iPrOH adsorbed on bare Ru(0001), molecular adsorbate, areal density 0.99 nm⁻²; rev-vdW-DF2 (remark: the same calculation in r2SCAN+rVV10 missed its lab check); E_ads (negative for stable adsorption): -0.91 eV
atomic Cl adsorbed on fluorinated monoclinic HfO2(001), with 7.6 bridging F per nm², coverage 0.95 per nm²; r²SCAN+rVV10 (remark: not checked against measurements; one of several forms of this termination; the surface is metastable, as it has a lower form); E_ads (negative for stable adsorption): -1.20 eV; adsorption energy per half Cl₂ molecule consumed, free Cl₂ as reference: 0.11 eV
SiMe3(NEt2) adsorbed on β-Si3N4(0001) with 6.0 NH2 and 6.0 NH per nm², coverage 0.67 per nm², intact; RPBE-D3//r²SCAN+rVV10 (remark: not checked against measurements); E_ads (negative for stable adsorption): -0.64 eV
C₂H₆ on clean β-Ga₂O₃(010), molecular adsorbate, areal density 0.73 nm⁻²; RPBE-D3//r²SCAN+rVV10 (remark: the surface is metastable, as it has a lower form); E_ads (negative for stable adsorption): -0.34 eV
H₂O/GaAs(110) adsorption system with a bare substrate, molecular adsorbate, areal density 0.74 nm⁻²; RPA+rSE@PBEsol//r²SCAN+rVV10 (remark: this method missed its lab check); E_ads (negative for stable adsorption): -0.90 eV
Al(C₂H₅)₂F(ads) on NiAl(110) with Al/Ni termination; RPBE//rev-vdW-DF2 (remark: the same calculation in rev-vdW-DF2 missed its lab check); adsorption energy (negative values indicate binding): -0.42 eV; formation energy taking Al(s), CH₄(g), HF(g) and H₂(g) as the reference states: 1.52 eV
MoOCl adsorbed on Si-terminated Mo3Si(110); r²SCAN+rVV10//rev-vdW-DF2 (remark: the same calculation in rev-vdW-DF2 missed its lab check); adsorption energy (negative values indicate binding): -5.09 eV; formation energy taking Mo(s), HCl(g), H₂O(g) and H₂(g) as the reference states: -1.82 eV
Co(acac)2 adsorbed on Al/Co-terminated CoAl(110), acac: acetylacetonate; RPBE//rev-vdW-DF2 (remark: the same calculation in rev-vdW-DF2 missed its lab check); adsorption energy (negative values indicate binding): 0.62 eV; formation energy taking Co(s), CH₄(g), H₂O(g) and H₂(g) as the reference states: 13.68 eV
BuPO3H2 adsorbed on Si0.5Ge0.5(100)-(2×1), with one H on each dimer atom, molecular adsorbate, areal density 0.41 nm⁻²; r²SCAN+rVV10 (remark: not checked against measurements; one random arrangement of the alloy; at best metastable, as a reacted form is lower in r2SCAN+rVV10); E_ads (negative for stable adsorption): -0.69 eV
SiI₃OCH(CH₂N(CH₃)₂)(CH₃) adsorbed on Ni/Si-terminated NiSi(111); optB88-vdW//rev-vdW-DF2 (remark: the same calculation in rev-vdW-DF2 missed its lab check); adsorption energy (negative values indicate binding): -1.93 eV; formation energy (against CH4(g), NH3(g), H2O(g), SiH4(g), HI(g) and H2(g)): -0.47 eV
SiH2(NHtBu)2 adsorbed on Si(100)-(2×1), with one OH and one H on each dimer, and every OH on the same side of the row, molecular adsorbate, areal density 0.42 nm⁻²; RPBE-D3//r²SCAN+rVV10 (remark: not checked against measurements); E_ads (negative for stable adsorption): -0.94 eV
PH₃ over Mo(110) half covered by a (2×1) O adlayer in threefold hollows, molecular adsorbate, areal density 0.89 nm⁻²; vdW-DF2 (remark: not checked against measurements); E_ads (negative for stable adsorption): -0.70 eV
AlF* on W(110); rev-vdW-DF2 (remark: this method missed its lab check); adsorption energy (negative values indicate binding): -2.65 eV; formation energy w.r.t. Al(s) + HF(g) + H₂(g): -2.59 eV
Si₂H₆* on Ir(111) at an acac precoverage of 1.9 nm⁻², 1.61 nm² cell, acac: acetylacetonate; optB88-vdW//rev-vdW-DF2 (remark: the same calculation in rev-vdW-DF2 missed its lab check on clean surfaces; an adsorbed state may be short-lived; only a state on top of the layer, and a chemisorbed one may have been missed; it may split as it lands); adsorption energy (negative values indicate binding): -0.36 eV
CH3CH(CH3)OH adsorbed on Si-terminated C49-TiSi2(021) (axes a < c < b); RPBE//rev-vdW-DF2 (remark: the same calculation in rev-vdW-DF2 missed its lab check); adsorption energy (negative values indicate binding): -0.04 eV; formation energy referenced to gas-phase CH₄, H₂O and H₂: 2.55 eV
HI/α-Al₂O₃(0001) adsorption system, fluorinated surface with 15.3 bridging fluorine atoms/nm², molecular adsorbate, areal density 0.73 nm⁻²; ωB97M-V//r²SCAN+rVV10 (remark: not checked against measurements); E_ads (negative for stable adsorption): -0.17 eV